First-principles data

| formula | case | theory | remark | result |
|---|---|---|---|---|
| InGaZnO4 in the amorphous phase | In atom (neighbours O at 2.09, 2.10, 2.12, 2.13 and 2.22 Å; nearest metal Zn at 2.91 Å; 5.07 Å from the defect) at an O vacancy holding one H (charge 0; as H on metal; the missing O was bonded to 1 Ga and 2 Zn; nearest metals Ga at 1.9 Å, Zn at 1.9 Å, Zn at 2.2 Å, Zn at 3.4 Å and Ga at 3.8 Å) | LAK on r²SCAN geometries | a learned potential made the glass; it may ionize in a larger cell; this form is never the stable one in HSE06 | N_s↑ − N_s↓ in the atom's PAW sphere 0.006 electrons; p contribution to the atom's net spin in its projector augmented-wave (PAW) sphere 0.002 electrons; d-projected spin population within the atomic PAW sphere 0.000 electrons |
| amorphous In-Ga-Zn-O (In:Ga:Zn = 2:1:2) | In atom (neighbours O at 2.07, 2.11, 2.12, 2.16 and 2.18 Å; nearest metal Zn at 3.00 Å; 5.28 Å from the defect) at an O vacancy holding one H (charge 0; as H on metal; the missing O was bonded to 2 Ga and 1 Zn; nearest metals Ga at 1.7 Å, Zn at 1.9 Å, Ga at 2.3 Å, Zn at 3.0 Å and In at 3.4 Å) | r²SCAN | a learned potential made the glass; it may ionize in a larger cell; this form is never the stable one in HSE06 | N_s↑ − N_s↓ in the atom's PAW sphere 0.007 electrons; p contribution to the atom's net spin in its projector augmented-wave (PAW) sphere 0.003 electrons; d-projected spin population within the atomic PAW sphere 0.001 electrons |
| amorphous In-Ga-Zn-O (In:Ga:Zn = 1:4:1) | Ga atom (neighbours O at 1.87, 1.89 and 1.91 Å; nearest metal Zn at 3.00 Å; 3.12 Å from the defect) with the most spin in its sphere at an O vacancy holding one H (charge 0; as H on metal; the missing O was bonded to 3 Ga; nearest metals Ga at 1.8 Å, Ga at 2.1 Å, Ga at 2.3 Å, Zn at 2.8 Å and Ga at 3.1 Å) | r²SCAN | a learned potential made the glass; this form is never the stable one in HSE06 | N_s↑ − N_s↓ in the atom's PAW sphere 0.217 electrons; p contribution to the atom's net spin in its projector augmented-wave (PAW) sphere 0.137 electrons; d-projected spin population within the atomic PAW sphere -0.004 electrons |
| amorphous In-Ga-Zn-O (In:Ga:Zn = 1:1:4) | O atom (neighbours Ga at 1.85 Å (which has 4 O), Ga at 1.86 Å (3 O), Zn at 1.99 Å (5 O); 2.97 Å from the defect) at an O vacancy holding one H (charge 0; as H on metal; the missing O was bonded to 1 Ga and 2 Zn; nearest metals Zn at 1.7 Å, Ga at 1.8 Å, Zn at 2.1 Å, Zn at 3.1 Å and Zn at 3.2 Å) | HSE06 on r²SCAN geometries | a learned potential made the glass; it may ionize in a larger cell; this form is never the stable one in HSE06 | N_s↑ − N_s↓ in the atom's PAW sphere 0.006 electrons; p contribution to the atom's net spin in its projector augmented-wave (PAW) sphere 0.039 electrons |
| amorphous In-Ga-Zn oxide (In:Ga:Zn = 1:2:1) | In atom (neighbours O at 2.04, 2.12, 2.15, 2.16, 2.21 and 2.61 Å; nearest metal Ga at 3.03 Å; 4.93 Å from the defect) at an O vacancy holding one H (charge 0; as H on metal; the missing O was bonded to 2 Ga and 1 Zn; nearest metals Zn at 1.7 Å, Ga at 1.9 Å, Ga at 1.9 Å, Ga at 3.1 Å and Zn at 3.3 Å) | r²SCAN | a learned potential made the glass; it may ionize in a larger cell; this form is never the stable one in HSE06 | N_s↑ − N_s↓ in the atom's PAW sphere 0.008 electrons; p contribution to the atom's net spin in its projector augmented-wave (PAW) sphere 0.003 electrons; d-projected spin population within the atomic PAW sphere 0.001 electrons |
| amorphous In-Ga-Zn-O (In:Ga:Zn = 5:1:6) | O atom (neighbours Zn at 1.83 Å (which has 3 O), Zn at 1.89 Å (4 O), Zn at 2.00 Å (4 O); 2.74 Å from the defect) at an O vacancy (charge +1; the missing O was bonded to 2 In and 2 Zn; nearest metals Zn at 2.1 Å, In at 2.1 Å, Zn at 2.2 Å, In at 2.3 Å and Ga at 3.7 Å) | r²SCAN | a learned potential made the glass; the structure isn't a minimum in HSE06; it may ionize in a larger cell; this form is never the stable one in HSE06 | N_s↑ − N_s↓ in the atom's PAW sphere 0.005 electrons; p contribution to the atom's net spin in its projector augmented-wave (PAW) sphere 0.030 electrons |
| amorphous oxide of Ga and Zn in the atomic ratio 1:1 | Ga atom (neighbours O at 1.82, 1.84 and 1.87 Å; nearest metal Ga at 2.54 Å; 1.95 Å from the defect) with the most spin in its sphere at an O vacancy holding one H (charge 0; as H on metal; the missing O was bonded to 3 Ga; nearest metals Ga at 1.6 Å, Ga at 2.0 Å, Ga at 2.1 Å, Zn at 3.2 Å and Zn at 3.3 Å) | r²SCAN | a learned potential made the glass; it may ionize in a larger cell; this form is never the stable one in HSE06 | N_s↑ − N_s↓ in the atom's PAW sphere 0.085 electrons; p contribution to the atom's net spin in its projector augmented-wave (PAW) sphere 0.096 electrons; d-projected spin population within the atomic PAW sphere 0.013 electrons |
| amorphous In-Ga-Zn-O (In:Ga:Zn = 1:1:2) | H atom (neighbours Ga at 1.90 Å (which has 4 O), Zn at 2.02 Å (4 O), In at 2.05 Å (3 O); nearest O at 2.50 and 2.64 Å) at an O vacancy holding one H (charge 0; as H on metal; the missing O was bonded to 1 In, 1 Ga and 2 Zn; nearest metals In at 1.6 Å, Zn at 2.3 Å, Zn at 2.4 Å, Ga at 2.4 Å and Ga at 3.5 Å) | HSE06 on r²SCAN geometries | a learned potential made the glass; this form is never the stable one in HSE06 | N_s↑ − N_s↓ in the atom's PAW sphere 0.054 electrons |
| amorphous In-Ga-Zn-O (In:Ga:Zn = 2:1:1) | O atom (neighbours Zn at 2.01 Å (which has 4 O), In at 2.16 Å (5 O), In at 2.23 Å (5 O), In at 2.31 Å (6 O); 2.75 Å from the defect) at an O vacancy with one H 2.3 Å away (charge 0; as H on metal; the missing O was bonded to 4 In; the metals nearest to the vacant site are In at 1.9 Å, In at 2.3 Å, In at 2.6 Å, In at 2.8 Å and In at 3.5 Å) | LAK on r²SCAN geometries | a learned potential made the glass; this form is never the stable one in HSE06 | N_s↑ − N_s↓ in the atom's PAW sphere 0.004 electrons; p contribution to the atom's net spin in its projector augmented-wave (PAW) sphere 0.032 electrons |